Computed values

At the B3LYP-D4/C-PCM level, the first transition state for W–O bond cleavage in WO2(OH)-OWO2OH (WO3 cluster model) by H3PO4 in water (4 further explicit waters, etchant at 1 mol/L, a path on which the metal first binds the new group; at this point: W-O forms) (remark: the vibrations don't confirm a saddle) shows a W–O distance to the leaving group of 1.877 Å, an imaginary frequency magnitude of 23 1/cm, an interatomic distance r(W-O) for the developing bond of 2.817 Å and a forming bond–leaving group bond angle of 73 deg.